- 2-atom copper nucleus on clean TiN(111) (Ti-terminated), lowest form found, unreacted with the surface: RPBE (remark: the same calculation in r2SCAN+rVV10 missed its lab check; the program warned about an electronic state; the slab's magnetism may be an artefact) energy released per atom when isolated adatoms aggregate into the cluster (positive if exothermic) 0.07 eV, ΔE for detaching one adatom to infinite separation on the surface 0.14 eV, per-atom energy with the bulk metal as zero -0.13 eV, cluster binding energy per atom with respect to atoms in vacuum (> 0 if bound) 3.17 eV
- Mo_n (n = 6) on an α-cristobalite SiO2(101) slab carrying 4.9 surface NH2 groups/nm², lowest form found, unreacted with the surface: HSE06+D3(BJ)//r2SCAN+rVV10 (remark: the same calculation in r2SCAN+rVV10 missed its lab check; may include a change of the surface itself; rests on an intact structure that is metastable against reacting with the surface; the program warned about an electronic state; the surface is metastable, as it has a lower form) energy released per atom when isolated adatoms aggregate into the cluster (positive if exothermic) 2.22 eV
- supported Mo_2 cluster on (2×1) Si(100) with a non-alternating NH2/H termination (one of each per dimer, NH2 on one side of the row only), lowest form found, including any reaction with the surface: DFT (PBEsol) (remark: the same calculation in r2SCAN+rVV10 missed its lab check; may include a change of the surface itself; an atom lies within the surface; includes the cost of raising sunken adatoms to the surface; it reacts with the surface, and a lower structure may well be missing) energy released per atom when isolated adatoms aggregate into the cluster (positive if exothermic) 0.24 eV
- Al_4 adsorbed on the (2×2) O(hcp)/Ru(0001) surface at 0.25 ML O coverage, lowest form found, unreacted with the surface: RPBE (remark: the same calculation in r2SCAN+rVV10 missed its lab check; a larger cell may hold a lower, longer shape; rests on an intact structure that is metastable against reacting with the surface) energy released per atom when isolated adatoms aggregate into the cluster (positive if exothermic) 0.13 eV, ΔE for detaching one adatom to infinite separation on the surface 0.24 eV, per-atom energy with the bulk metal as zero -0.32 eV, cluster binding energy per atom with respect to atoms in vacuum (> 0 if bound) 3.48 eV, energy cost of dividing into two surface-bound clusters with 2 and 2 atoms 0.55 eV
- Sn_4 on clean Ta-terminated θ-TaN(0001), lowest form found, unreacted with the surface: DFT (PBEsol) (remark: the same calculation in r2SCAN+rVV10 missed its lab check; a larger cell may hold a lower, longer shape) energy released per atom when isolated adatoms aggregate into the cluster (positive if exothermic) 0.23 eV, energy cost of dividing into two surface-bound clusters with 2 and 2 atoms 0.17 eV
- Cu3/MoS2 monolayer, freestanding, with 1 in 16 top S atoms vacant, lowest form found, unreacted with the surface: r2SCAN+rVV10 (remark: this method missed its lab check; each separated part has a vacancy of its own) energy released per atom when isolated adatoms aggregate into the cluster (positive if exothermic) -0.29 eV, ΔE for detaching one adatom to infinite separation on the surface -0.10 eV